Simulation summary

* intermetallic HgCu4 in I4/m, -2% uniaxial strain parallel to [110]: PBEsol (remark: without LO-TO splitting) highest optical phonon frequency at Γ 207 cm-1
* β-PbO2 in P42/mnm, +2.4% biaxial strain in the (100) plane, other dimensions held: HSE12s total energy per atom referenced to zero strain 18.79 meV/atom, mean in-plane stress (negative in compression) 8.695 GPa
* ordered BiSeI0.25Br0.75 in Cm: r2SCAN+D3(BJ) electron effective mass m* 0.28 mₑ
* ZnMn4S2Te3 in R3m, lattice fixed to that of ZnCd4S2Te3: HSE12 largest atomic spin magnetic moment 4.733 Bohr magnetons
* 2H-SnS2, (10-10)-plane biaxial strain: +1.6%: HSE06+D3 computed minimum direct energy gap 2.779 eV, total energy per atom referenced to zero strain 2.431 meV/atom, mean in-plane stress (negative in compression) 1.098 GPa [experiment: unstrained SnS2 (CdI2 type, P-3m1): smallest direct gap 2.88 eV (single crystal, forbidden direct transitions, optical absorption)]
* Cs2NaIrCl6 in Fm-3m: PBEsol mean electronic dielectric constant ε_∞ 3.344, n_∞ (orientational average) 1.829, optical anisotropy Δn (n_e − n_o) 0.000
* Rb2P5N in Fmmm: HSE06 computed VBM–CBM gap 1.30 eV
* titanium tantalum antimonide (Ti2TaSb) in P4/mmm: optB88-vdW E_f -0.24 eV/atom